With r2SCAN on HSE06 geometries, we obtain for a N vacancy (VN) in beta-Si3N4 (charge 0, spin 1/2, on the N site with 3 Si at a mean 1.73 Å, about Cs symmetry, nucleus: N with 3 Si at 1.73 Å, 1.73 Å from the atom with the most spin) a ¹⁴N nuclear quadrupole coupling constant of -2.11 MHz and a N↑ − N↓ in the atom's Voronoi cell of 0.072 electrons. With r2SCAN on HSE06 geometries, we obtain for a N vacancy (VN) in sinoite (Si2N2O) (charge -2, spin 1/2, about C1 symmetry, nucleus: N with 3 Si at 1.68 to 1.88 Å, 1.88 Å from the atom with the most spin) a ¹⁴N nuclear quadrupole coupling constant of -1.83 MHz and a N↑ − N↓ in the atom's Voronoi cell of 0.050 electrons. With r2SCAN on HSE06 geometries, we obtain for a vacancy of Ga next to a vacancy of N in wurtzite GaN (P63mc) (charge -1, spin 1/2, about C1 symmetry, nucleus: N with 3 Ga at 1.92 to 1.93 Å, with the most spin) a ¹⁴N nuclear quadrupole coupling constant of 3.63 MHz and a N↑ − N↓ in the atom's Voronoi cell of 0.779 electrons.